Calculated properties

Calculations on cubic Ba6ZrS8 (#225) (calculated at 300 K) with r2SCAN+rVV10 yield a median free path (heat carriers) of 81 nm, a median speed (heat carriers) of 2.1 km/s and a median lifetime (heat carriers) of 30 ps. Calculations on cubic CsPdF3 (#221) (calculated at 300 K) with r²SCAN yield a cubic forces at classical thermal displacements percent of harmonic of 29, a four phonon percent of heat carrying phonons scattering of 10 and a tunnelling percent of conductivity of 6. Calculations on cubic AlCr4S8 (#216) (calculated at 300 K) with r²SCAN yield a frequency below which heat is carried in 100 nm grains (50%) of 74 cm-1 and a frequency below which heat is carried in 100 nm grains (90%) of 187 cm-1. With r2SCAN+rVV10, we obtain for monoclinic AuSe2O5 (#15) (calculated at 300 K) a lattice thermal conductivity of 2.7 W/(m K), an isotopically pure lattice thermal conductivity of 2.7 W/(m K), a lattice thermal conductivity in 100 nm grains of 2.0 W/(m K), a lattice thermal diffusivity of 1.2 mm²/s, an isochoric heat capacity of 2.17 MJ/(m³ K) and a heat capacity weighted anharmonic linewidth percent of frequency of 2.5. With r2SCAN+U, we obtain for triclinic Ca2CoIrO6 (#2) (remark: has imaginary modes; without LO-TO splitting) a highest zone-center phonon frequency of 728 cm-1. With PBEsol+U, we obtain for tetragonal Eu2MgSi2O7 (#113) a largest longitudinal e of 0.02 C/m², a largest longitudinal d of 0.0 pC/N, a largest shear d of 2.9 pC/N, a size of hydrostatic d of 0.0 pC/N, a largest longitudinal g of 0.0 mV m/N and a largest thickness coupling k2 of 0.0 %. With HSE06 + spin-orbit coupling, we obtain for tetragonal CsGa3 (#119) a undoped Seebeck coefficient (300 K) of 144 μV/K, a undoped Seebeck coefficient (600 K) of 93 μV/K and a undoped Seebeck coefficient (900 K) of 53 μV/K. With r²SCAN, we obtain for orthorhombic SrPtIn2 (#63) a mean linear thermal expansion (100 K) of 13.1 ppm/K, a mean linear thermal expansion (200 K) of 15.0 ppm/K, a mean linear thermal expansion (300 K) of 15.4 ppm/K, a mean linear thermal expansion (400 K) of 15.6 ppm/K, a mean linear thermal expansion (500 K) of 15.7 ppm/K and a mean linear thermal expansion (700 K) of 15.8 ppm/K.